DFT results

compound; system; method; remark; result
clean Cu(110); "C atom (in C6H5CoO; bonded to O and Co, and to 2 Cu of the surface) of the adsorbed product of the step CoCp(CO)2 → Co(C5H5)(CO)* + CO*, at a coverage of 0.93/nm²"; RPBE ΔSCF on r2SCAN+rVV10 geometries; "its lab check passed, but had no case like this; the product may have lower forms"; core-level C 1s binding energy (from the Fermi level, calibrated to one measured line) 285.57 eV
TiN(111), with a full layer of NH in the places of the next N; "C atom (in C6H18N3Ti; bonded to 3 H and C; one of 2 alike) of the adsorbed product of the step N-Ti(NEtMe)3* + NH3 → N-Ti(NH2)(NEtMe)2* + HNEtMe (earlier: Ti(NEtMe)4 binds at N-H and loses NEtMe as HNEtMe), coverage 1.08 per nm²"; RPBE ΔSCF on r2SCAN+rVV10 geometries; "its lab check passed, but had no case like this; an idealized termination; the product may have lower forms; the hole is probably overscreened in this small cell; a charge-transfer final state, so the main line may lie higher"; core-level C 1s binding energy (from the Fermi level, calibrated to one measured line) 285.75 eV
clean Pd(111); "C atom (bonded to 3 H and Si; one of 2 alike) of intact adsorbed SiMe2(NMe2)2, at a coverage of 0.95/nm²"; r2SCAN ΔSCF on r2SCAN+rVV10 geometries; its lab check passed, but had no case like this; core-level C 1s binding energy (from the Fermi level, calibrated to one measured line) 284.23 eV
hydroxylated α-Al2O3 (0001) facet with bridge-bonded OH at a surface concentration of 15.3/nm²; "C atom (in C4H13AlNO; bonded to 2 H, N and C) of the adsorbed product of the step O-AlH2(NEtMe2)* + H2O → O-AlH(OH)(NEtMe2)* + H2 (earlier: AlH3(NEtMe2) binds at O-H and loses H as H2), at a coverage of 0.73/nm²"; PBEsol ΔSCF on r2SCAN+rVV10 geometries; "its lab check passed, but had no case like this; the product may have lower forms"; core-level C 1s binding energy (from the vacuum level of the adsorbate-free surface, calibrated to one measured line) 290.05 eV
hydroxyl-covered wurtzite-type ZnO(0001) bearing 5.6 bridge-bonded OH groups per square nanometer; "C atom (in C7H19N2Sn; bonded to 3 H and C; one of 2 alike) of the adsorbed product of the step O-H* + Sn(iPr)(NMe2)3 → O-Sn(iPr)(NMe2)2* + HNMe2, at a coverage of 0.92/nm²"; PBEsol ΔSCF on r2SCAN+rVV10 geometries; "its lab check passed, but had no case like this; the slab has an unscreened polarization field; the slab's own field lowers the top's lines by roughly 0.2 eV against the substrate's; the product may have lower forms"; core-level C 1s binding energy (from the vacuum level of the adsorbate-free surface, calibrated to one measured line) 288.87 eV
Ge(100)-(2×1) with two H atoms per dimer, one at each end; "C atom (in C6H14N; bonded to 3 H and C; one of 4 alike) of the adsorbed product of the step Ge-H* + SiH3(NiPr2) → Ge-NiPr2* + SiH4, at a coverage of 0.78/nm²"; HSE06 ΔSCF on r2SCAN+rVV10 geometries; the product may have lower forms; core-level C 1s binding energy (from the vacuum level of the adsorbate-free surface, calibrated to one measured line) 289.05 eV
clean Ru(0001); "C atom (in C7H9Ru; bonded to 3 H and C) of the adsorbed product of the step Ru(EtCp)2 → Ru(EtCp)* + EtCp*, at a coverage of 0.99/nm²"; PBEsol ΔSCF on r2SCAN+rVV10 geometries; "its lab check passed, but had no case like this; the product may have lower forms"; core-level C 1s binding energy (from the Fermi level, calibrated to one measured line) 284.72 eV
a-SiO2 carrying 2.1 trimethylsilyloxy groups and 2.1 OH per square nanometre; "C atom (in C3H6O; bonded to 3 H and C; one of 2 alike) of reacted acetone (turned into C4H9O (with CH3 from the slab, on Si)), at a coverage of 0.69/nm²"; r2SCAN ΔSCF on r2SCAN+rVV10 geometries; "its lab check passed, but had no case like this; one small patch, and a learned potential made the glass; the surface is metastable, as it has a lower form; other products may be lower"; core-level C 1s binding energy (from the vacuum level of the adsorbate-free surface, calibrated to one measured line) 289.42 eV
clean Ta(110); "C atom (in CH3Al; bonded to 3 H and Al) of the adsorbed product of the step AlMe2* → AlMe* + Me* (earlier: AlMe3 monomer dissociates at its bond to Me), at a coverage of 0.81/nm²"; RPBE ΔSCF on r2SCAN+rVV10 geometries; "its lab check passed, but had no case like this; the product may have lower forms; a charge-transfer final state, so the main line may lie higher"; core-level C 1s binding energy (from the Fermi level, calibrated to one measured line) 283.53 eV
hydroxylated m-HfO2(-111) with terminal and bridging OH coverages of 2.3 and 2.3 nm⁻²; "C atom (in C16H40N4Ta; bonded to 2 H, N and C; one of 6 alike) of reacted Ta(NtBu)(NEt2)3 (turned into C16H40N4Ta (with H from the slab, on O)), at a coverage of 0.57/nm²"; r2SCAN ΔSCF on r2SCAN+rVV10 geometries; "its lab check passed, but had no case like this; other products may be lower"; core-level C 1s binding energy (from the vacuum level of the adsorbate-free surface, calibrated to one measured line) 290.34 eV
La2O3(0001) (hexagonal, hydroxylated, 10.0 OH/nm²); "C atom (in C6H17N2OZr; bonded to 3 H and N; one of 2 alike) of the adsorbed product of the step O-Zr(NEtMe)3* + H2O → O-Zr(NEtMe)2(OH)* + HNEtMe (earlier: Zr(NEtMe)4 binds at O-H and loses NEtMe as HNEtMe), at a coverage of 0.83/nm²"; PBEsol ΔSCF on r2SCAN+rVV10 geometries; "its lab check passed, but had no case like this; one of several forms of this termination; the surface is metastable, as it has a lower form; the product may have lower forms; a little less sure, as it converged slowly"; core-level C 1s binding energy (from the vacuum level of the adsorbate-free surface, calibrated to one measured line) 289.19 eV
bare monoclinic-phase ZrO2 (-111) substrate; "C atom (in C4H9S; bonded to 3 H and C) of reacted BuSH (split into C4H9S (on Zr) and H (on O)), at a coverage of 0.75/nm²"; PBEsol ΔSCF on r2SCAN+rVV10 geometries; "its lab check passed, but had no case like this; other products may be lower"; core-level C 1s binding energy (from the vacuum level of the adsorbate-free surface, calibrated to one measured line) 289.86 eV
hydroxylated bixbyite In2O3(111), with 3.4 bridging OH per nm²; "C atom (in C5HF6O2; bonded to 3 F and C; C-F 1.32 to 1.35 Å, C-C 1.55 Å) of reacted hexafluoroacetylacetone (enol) (split into C5HF6O2 (on In) and H (on O)), coverage 0.56 per nm²"; r2SCAN ΔSCF on r2SCAN+rVV10 geometries; "its lab check passed, but had no case like this; other products may be lower; less sure, as electrons probably drifted into a level that the hole pulls down"; core-level C 1s binding energy (from the vacuum level of the adsorbate-free surface, calibrated to one measured line) 296.75 eV
clean Mo(110); "C atom (bonded to 3 H and C; one of 12 alike) of intact adsorbed Hf(OtBu)4, at a coverage of 0.65/nm²"; RPBE ΔSCF on r2SCAN+rVV10 geometries; its lab check passed, but had no case like this; core-level C 1s binding energy (from the Fermi level, calibrated to one measured line) 284.86 eV
amorphous Si3N4 with 4.3 NH2 and 4.3 NH per nm²; "C atom (in a molecule with no bond to the surface; bonded to 3 H and N; one of 2 alike) of intact adsorbed SiMe3(NMe2), coverage 0.86 per nm²"; PBEsol ΔSCF on r2SCAN+rVV10 geometries; "its lab check passed, but had no case like this; one small patch, and a learned potential made the glass; the surface is metastable, as it has a lower form"; core-level C 1s binding energy (from the vacuum level of the adsorbate-free surface, calibrated to one measured line) 290.14 eV
clean Pt(111); C atom (bonded to 2 H, C and S) of intact adsorbed EtSH, at a coverage of 0.94/nm²; PBEsol ΔSCF on r2SCAN+rVV10 geometries; its lab check passed, but had no case like this; core-level C 1s binding energy (from the Fermi level, calibrated to one measured line) 284.84 eV
bare (010)-oriented β-Ga2O3 surface; "C atom (in C4H10Ga; bonded to 2 H, C and Ga; C-C 1.53 Å, C-Ga 1.96 Å) of reacted GaEt3 (split into C4H10Ga (on O) and C2H5 (on Ga)), at a coverage of 0.73/nm²"; PBEsol ΔSCF on r2SCAN+rVV10 geometries; "its lab check passed, but had no case like this; the surface is metastable, as it has a lower form; other products may be lower"; core-level C 1s binding energy (from the vacuum level of the adsorbate-free surface, calibrated to one measured line) 289.70 eV
clean Ir(111); C atom (bonded to H, 2 C and Hf) of intact adsorbed HfCp(NMe2)3, at a coverage of 0.98/nm²; PBEsol ΔSCF on r2SCAN+rVV10 geometries; "its lab check passed, but had no case like this; partly dissociated, with a bond stretched by over 18%"; core-level C 1s binding energy (from the Fermi level, calibrated to one measured line) 283.78 eV
Si(111), with one CH3 on each top Si atom; "surface C atom (bonded to 3 H, and to F of the adsorbate; 2.5 Å above the adsorbate-free surface's top heavy atom) beside reacted ClF3 (split into ClF (with no bond to the surface), CH3F (with CH3 from the slab, with no bond to the surface) and F (on Si)), coverage 0.87 per nm²"; PBEsol ΔSCF on r2SCAN+rVV10 geometries; other products may be lower; core-level C 1s binding energy (from the vacuum level of the adsorbate-free surface, calibrated to one measured line) 291.86 eV
clean W(110); C atom (bonded to 3 C, and to W of the surface) of intact adsorbed benzaldehyde, at a coverage of 0.88/nm²; PBEsol ΔSCF on r2SCAN+rVV10 geometries; its lab check passed, but had no case like this; core-level C 1s binding energy (from the Fermi level, calibrated to one measured line) 284.68 eV
bare 4H-SiC(11-20); "surface C atom (bonded to 3 Si, and to C of the adsorbate; level with the adsorbate-free surface's top heavy atom) beside intact adsorbed acetylacetone (enol), coverage 0.93 per nm²"; HSE06 ΔSCF on r2SCAN+rVV10 geometries; at best metastable, as a reacted form is lower; "core-level C 1s binding energy (from the vacuum level of the adsorbate-free surface, calibrated to one measured line) 288.34 eV; core-level C 1s binding-energy shift (relative to the substrate's own line) 0.44 eV"
clean Rh(111); "C atom (bonded to 3 H and C; one of 3 alike) of intact adsorbed tBuOH, at a coverage of 1.01/nm²"; r2SCAN ΔSCF on r2SCAN+rVV10 geometries; its lab check passed, but had no case like this; core-level C 1s binding energy (from the Fermi level, calibrated to one measured line) 284.54 eV
hydroxylated anatase TiO2(001), with 4.7 terminal OH per nm²; "C atom (in C4H11O3Ti; bonded to 3 H and C; one of 2 alike) of the adsorbed product of the step O-Ti(OEt)3* + H2O → O-Ti(OH)(OEt)2* + EtOH (earlier: Ti(OEt)4 monomer binds at O-H and loses OEt as EtOH), coverage 0.78 per nm²"; HSE06 ΔSCF on r2SCAN+rVV10 geometries; "its lab check passed, but had no case like this; the real surface's full reconstruction is left out; the product may have lower forms"; core-level C 1s binding energy (from the vacuum level of the adsorbate-free surface, calibrated to one measured line) 289.95 eV
CoSi2(111) (bare, Si-Co-Si termination); C atom (bonded to 3 C and O) of intact adsorbed tBuOH, at a coverage of 0.91/nm²; RPBE ΔSCF on r2SCAN+rVV10 geometries; its lab check passed, but had no case like this; core-level C 1s binding energy (from the Fermi level, calibrated to one measured line) 286.90 eV
bare (110) face of GaAs; "C atom (bonded to H and 2 C; C-C 1.38 to 1.41 Å) of intact adsorbed Pt(MeCp)Me3, at a coverage of 0.74/nm²"; HSE06 ΔSCF on r2SCAN+rVV10 geometries; "its lab check passed, but had no case like this; partly dissociated, with a bond stretched by over 18%"; core-level C 1s binding energy (from the vacuum level of the adsorbate-free surface, calibrated to one measured line) 288.85 eV
bare C54-TiSi2(001); "C atom (bonded to 3 H and N; C-N 1.45 Å; one of 4 alike) of intact adsorbed Sn(NMe2)4, coverage 0.64 per nm²"; PBEsol ΔSCF on r2SCAN+rVV10 geometries; "its lab check passed, but had no case like this; the thin slab distorts; the surface is metastable, as it has a lower form; partly dissociated, with a bond stretched by over 18%; at best metastable, as a reacted form is lower; the hole is probably overscreened in this small cell; a charge-transfer final state, so the main line may lie higher"; core-level C 1s binding energy (from the Fermi level, calibrated to one measured line) 285.80 eV
clean Al(111); "C atom (in C5H7O2; bonded to H and 2 C) of the adsorbed product of the step Cu(acac)2 → Cu(acac)* + acac*, at a coverage of 0.91/nm²"; RPBE ΔSCF on r2SCAN+rVV10 geometries; "its lab check passed, but had no case like this; the product may have lower forms"; core-level C 1s binding energy (from the Fermi level, calibrated to one measured line) 284.26 eV
bare (110) face of RuAl; "C atom (bonded to H and 2 C, and to Ru of the surface; one of 3 alike) of intact adsorbed CoCp2, at a coverage of 1.00/nm²"; RPBE ΔSCF on r2SCAN+rVV10 geometries; "its lab check passed, but had no case like this; partly dissociated, with a bond stretched by over 18%; may be in another magnetic state; at best metastable, as a reacted form is lower"; core-level C 1s binding energy (from the Fermi level, calibrated to one measured line) 283.96 eV
clean cubic TaN(100) in a distorted geometry; "C atom (bonded to H and 2 C, and to Ta of the surface; C-C 1.39 to 1.52 Å, C-surface Ta 2.47 Å) of intact adsorbed Ru(EtCp)2, at a coverage of 0.65/nm²"; PBEsol ΔSCF on r2SCAN+rVV10 geometries; "its lab check passed, but had no case like this; the thin slab distorts; the surface is metastable, as it has a lower form; a lower magnetic state wasn't used; partly dissociated, with a bond stretched by over 18%; the slab is probably too thin, so it may be 0.4 eV off; a bond of the surface opens"; core-level C 1s binding energy (from the Fermi level, calibrated to one measured line) 284.07 eV
hydrogen-free diamond(100) (2×1) symmetric-dimer surface; "surface C atom (bonded to 3 C, and to O of the adsorbate; 0.1 Å above the adsorbate-free surface's top heavy atom) beside reacted MeOH (split into CH3O (on C) and H (on C)), at a coverage of 0.99/nm²"; r2SCAN ΔSCF on r2SCAN+rVV10 geometries; other products may be lower; "core-level C 1s binding energy (from the vacuum level of the adsorbate-free surface, calibrated to one measured line) 291.98 eV; core-level C 1s binding-energy shift (relative to the substrate's own line) 1.02 eV; initial-state part of the C 1s shift (relative to the substrate's own line) 0.88 eV; final-state (screening) part of the C 1s shift (relative to the substrate's own line) 0.14 eV"
bare (110) face of InP; "C atom (bonded to 3 H and Si; one of 2 alike) of intact adsorbed SiMe2(NMe2)2, at a coverage of 0.68/nm²"; HSE06 ΔSCF on r2SCAN+rVV10 geometries; its lab check passed, but had no case like this; core-level C 1s binding energy (from the vacuum level of the adsorbate-free surface, calibrated to one measured line) 289.47 eV
bare (100) face of MgO; C atom (bonded to O and Mo, and to O of the surface) of intact adsorbed Mo(CO)6, at a coverage of 0.71/nm²; PBEsol ΔSCF on r2SCAN+rVV10 geometries; "its lab check passed, but had no case like this; a bond of the surface opens; less sure, as electrons probably drifted into a level that the hole pulls down"; core-level C 1s binding energy (from the vacuum level of the adsorbate-free surface, calibrated to one measured line) 291.48 eV